Computed values

formula; space group; system; functional; remark; result
Pr2O2S; P-3m1; +1.5% biaxial strain in the (11-20) plane, other dimensions held; GGA-PBEsol; -; magnetic moment per atom 0.8 μ_B/atom
C14H8N2Se3; Pca21; at 4 GPa; DSH; doubtful: differences from other cells or methods may come from unequal k-meshes, smearings or other settings; calculated electronic band gap 2.3 eV
Hf2Zr7C6; P1; -; GGA-PBEsol; -; V/N 15 A^3/atom
Sr3Zn6Sn3PbGe2; Fmm2; -; GGA-PBEsol; -; V/N 23 A^3/atom
MnFe4; C2/m; -; GGA-PBEsol; -; "minimum first-shell coordination distance d_min of Fe 2.408 angstrom; longest Fe bond length in the first coordination shell 2.441 angstrom"
MgCd2Te3; Cc; -; GGA-PBEsol; -; V/N 34 A^3/atom
Fe4InGaN2; P-6m2; -; BEEF-vdW; -; V/N 12 A^3/atom
MnFePdNi5; Amm2; -; MACE-MPA-0 (machine-learned potential); -; E_f -0.1 eV atom⁻¹
Ga2AlAs3; I-4m2; -2.4% biaxial strain in the (001) plane; GW (G0W0 from PBE); -; calculated electronic band gap 1.7 eV
Cs2TeO2F4; I4/mmm; at 4 GPa; GGA-PBEsol; -; calculated electronic band gap 3.2 eV
PdSiS; Pca21; -; GGA-PBEsol; -; calculated Eg^dir 0.968 eV
HfAlN; P4/nmm; -; HSE; without LO-TO splitting; maximum zone-center phonon frequency (no LO-TO splitting) 538 cm-1